* β-Ga2O3 in C2/m, Tc on Ga's site, charge +2, spin 1, on the Ga site with 6 O at a mean 2.00 Å, about C1 symmetry, nucleus: Ga with 6 O at 1.91 to 2.16 Å, 3.14 Å from the atom with the most spin: HSE (remark: the isotropic part lacks core polarization) smallest-magnitude principal value of the ⁶⁹Ga hyperfine tensor 40.3 MHz, gallium-69 hyperfine parameter along the principal axis of second-strongest coupling 40.6 MHz, ⁶⁹Ga A-tensor eigenvalue of largest magnitude 46.1 MHz
* wurtzite GaN in P63mc, S on N's site next to a vacancy of Ga, charge -1, spin 1/2, about C1 symmetry, nucleus: Ga with 4 N at 1.92 to 1.95 Å, 1.94 Å from the atom with the most spin: HSE (remark: the isotropic part lacks core polarization) smallest-magnitude principal value of the ⁶⁹Ga hyperfine tensor -90.1 MHz, gallium-69 hyperfine parameter along the principal axis of second-strongest coupling -98.2 MHz, ⁶⁹Ga A-tensor eigenvalue of largest magnitude -102 MHz
* 4H-SiC, Ga–Sc defect pair (Ga_Si–Sc_Si), 4H polytype, charge -1, spin 1/2, on the hexagonal site of Si and the quasi-cubic site of Si, about Cs symmetry, nucleus: Ga with 4 C at 1.98 to 2.00 Å, part of the defect, 2.0 Å from the atom with the most spin: HSE (remark: the isotropic part lacks core polarization) smallest-magnitude principal value of the ⁶⁹Ga hyperfine tensor -79.9 MHz, gallium-69 hyperfine parameter along the principal axis of second-strongest coupling -91.1 MHz, ⁶⁹Ga A-tensor eigenvalue of largest magnitude -94.6 MHz
* magnesium oxide MgO in No. 225, Ga-for-Mg substitution (Ga_Mg), charge 0, spin 1/2, about Oh symmetry, nucleus: Ga with 6 O at 2.16 to 2.19 Å, part of the defect and with the most spin: HSE (remark: this charge is never the stable one; the isotropic part lacks core polarization) smallest-magnitude principal value of the ⁶⁹Ga hyperfine tensor 8206 MHz, gallium-69 hyperfine parameter along the principal axis of second-strongest coupling 8206 MHz, ⁶⁹Ga A-tensor eigenvalue of largest magnitude 8206 MHz
* corundum (Al2O3), Ga–O defect pair (Ga_Al–O_i), charge -1, spin 1/2, about C1 symmetry, nucleus: Ga with 6 O at 1.90 to 2.15 Å, part of the defect, 4.08 Å from the atom with the most spin: HSE (remark: this charge is never the stable one; the isotropic part lacks core polarization) smallest-magnitude principal value of the ⁶⁹Ga hyperfine tensor -38.6 MHz, gallium-69 hyperfine parameter along the principal axis of second-strongest coupling -47.4 MHz, ⁶⁹Ga A-tensor eigenvalue of largest magnitude -47.9 MHz